First-principles data

Formula & Space group & Case & Method & Result \\
\hline
AlGa2Hf (213) & I4/mmm, #139 & - & DFT (r2SCAN) & γ_surf 1.5 J/m^2 \\
BiTl3I6 & P21/c, #14 & - & r²SCAN+rVV10 & modulus of rigidity (G) 7 GPa; E-modulus 19 GPa \\
Al2GaSe3 & P-3, #147 & - & G0W0@r²SCAN (with r²SCAN's spin-orbit coupling added) & theoretical min. direct gap (G0W0, incl. SOC) 2.95 eV; theoretical E_g,dir − E_g (G0W0+SOC) 0.37 eV \\
K3SrCaY3Mn4O16 & P21/m & - & a learned potential, on slabs that it relaxed and DFT didn't & average surface energy of the equilibrium crystal shape from slabs relaxed with a machine-learned potential rather than DFT 0.67 J/m^2; Wulff area fraction of the main facet family from slabs relaxed with a machine-learning potential but not with DFT 63 %; Wulff shape flatness (MLIP-relaxed slabs, no DFT relaxation) 3; elongation of the equilibrium crystal shape from slabs relaxed with a machine-learned potential rather than DFT 1.01; ECS sphericity from MLFF-relaxed slabs without DFT relaxation 0.72 \\
Mo6TiS8 & P1, #1 & - & DFT (r2SCAN) & bulk modulus K 97 GPa \\
Sn6Co3NiTe6 & R-3, #148 & - & DFT (r2SCAN) & volumetric mass density 7.36 g cm⁻³; ΔE vs. competing phases 17 meV per atom; crystal binding energy relative to isolated atoms 3.46 eV atom⁻¹; DOS at E_F 0.24 per eV per atom \\
RbBiSiO5 & Pna21 & - & DFT (r2SCAN) & modulus of rigidity (G) 48 GPa; E-modulus 119 GPa \\
sodium ditungstate (Na2W2O7) & Cmce, #64 & (001) facet & DFT (r2SCAN) & ionization energy 7.0 eV \\
Al3Ru2Ni & Pmma, #51 & - & DFT (r2SCAN) & net spin moment 0.0 μ_B/atom \\
Gd3O(CO3)3(OH) & R32 & - & hybrid DFT (HSE06) & volume 11 Å³/atom \\
Mo2FeBa3O12 & C2/c, #15 & - & DFT (r2SCAN) & net spin moment 0.0 μ_B/atom \\
Ir2Cu3 & P4/nmm & (001) surface, slab: large & RPBE & RPBE ΔE_ads(*O) 0.71 eV; DFT-RPBE CO adsorption energy -0.87 eV; O adsorption energy minus CO adsorption energy (RPBE) 1.58 eV \\
CaHf2C2N6 (01-15) & R-3m, #166 & - & G0W0@r²SCAN, with the vacuum from r²SCAN & ionisation energy of the most stable surface (G₀W₀) 6.12 eV; E_vac − E_CBM (G_0W_0) 2.25 eV \\
CsTiO(OH)3 & R-3m & - & hybrid DFT (HSE06) & volume 16 Å³/atom \\
Ta2ScC3 & R3m, #160 & - & DFT (r2SCAN) & E_form -0.6 eV atom⁻¹ \\
MgSb2S4 & C2/m, #12 & - & DFT (r2SCAN) & volume 27 Å³/atom \\
Hf3Sc2CO2 & P63/mmc, #194 & - & DFT (r2SCAN) & net spin moment 0.0 μ_B/atom \\
Mg3Al2As4 & P-3m1 & - & r²SCAN+rVV10 & bulk modulus K 60 GPa \\
PdKSe & P21/c, #14 & neutral Se vacancy, Se-rich growth conditions & DFT (r2SCAN) & formation energy 3.3 eV \\
Zn2GeTe4 (01-14) & P-3m1, #164 & - & r²SCAN+rVV10 & γ_surf 0.2 J/m^2 \\
rhenium triboride (ReB3) & P-6m2, #187 & compare: mixture & BEEF-vdW against the same mixture & reaction energy for formation from competing phases with the BEEF-vdW functional 31 meV per atom \\
AsS7 & P1, #1 & - & DFT (r2SCAN) & ε_∞ (r2SCAN) 4.83 \\
NiLa2Ca2O7 & Pc, #7 & - & HSEsol & volume 12 Å³/atom \\
Mn3Co2Li3O8 & Fmm2, #42 & - & r²SCAN+U & modulus of rigidity (G) 74 GPa; E-modulus 189 GPa \\
Ag2LiCs3TeS2 (130) & Cmcm, #63 & - & r²SCAN+rVV10 & electron affinity (semilocal DFT) 1.54 eV; VBM depth below vacuum (semi-local functional) 2.97 eV \\
PbNiO3 & P63/mmc & - & r²SCAN+U & E_form -0.9 eV atom⁻¹ \\
Be4CdTe5 & P-4m2, #115 & - & r²SCAN+rVV10 & modulus of rigidity (G) 31 GPa; E-modulus 78 GPa \\
PtZn6O8 & C2/m, #12 & - & hybrid DFT (HSE06) & volume 12 Å³/atom \\
BeS2O7 & P-421m, #113 & - & r²SCAN+rVV10 & modulus of rigidity (G) 24 GPa; E-modulus 59 GPa \\
HfSnO4 & Amm2 & (001) surface & DFT (r2SCAN) & γ_surf 1.3 J/m^2 \\
Mo4Zr3Hf3N6S8Br3F3 & P3, #143 & - & DFT (r2SCAN) & net spin moment 0.0 μ_B/atom \\
Li2SiTeSe2 & Cmc21, #36 & - & r²SCAN+rVV10 & E_form -0.9 eV atom⁻¹ \\